Calculated properties

an O vacancy holding one H in amorphous In-Sb oxide (In:Sb = 5:1), mean over sites by r2SCAN (remark: a learned potential made the glass; not checked against measurements; leaves out levels buried in the valence band, so may be too shallow; some of its traps are shallow in r2SCAN, and may ionise in a larger cell) -> position of the filled Kohn-Sham defect state relative to the CBM, q = -1 -0.24 eV
hydrogen interstitial (H_i) in a-Ga-Sn-Zn-O with Ga:Sn:Zn = 1:2:4, avg. over sites by r2SCAN (remark: a learned potential made the glass; not checked against measurements; leaves out levels buried in the valence band, so may be too shallow) -> occupied KS defect state energy referenced to the conduction-band minimum in the -1 charge state, as OH beside two trapped electrons -0.53 eV